a free-standing (001) film of 12 cation layers cut from monoclinic (P21/c) Hf0.5Zr0.5O2, Hf and Zr in alternate planes, bare by one-shot HSE06 on r2SCAN+rVV10 orbitals and geometries (remark: not checked against measurements) → E_surf (mean of both faces) 1.5 J/m^2, energy difference E − Em (m: bulk monoclinic P21/c phase) 213.8 meV per cation, bulk energy of the parent phase with respect to monoclinic P21/c bulk 0.1 meV per cation
nonpolar o-phase (Pbcn) HfO₂ (011) film with 7 layers of metal ions and vacuum on both sides, pristine surface, indexed using lattice parameters 4.9, 5.7 and 5.2 Å by HSE06 on r2SCAN+rVV10 geometries (remark: not checked against measurements) → E_surf (mean of both faces) 1.7 J/m^2, energy difference E − Em (m: bulk monoclinic P21/c phase) 638.7 meV per cation, bulk energy of the parent phase with respect to monoclinic P21/c bulk 65.5 meV per cation, size of the vacuum-level shift from one face to the other 0.00 eV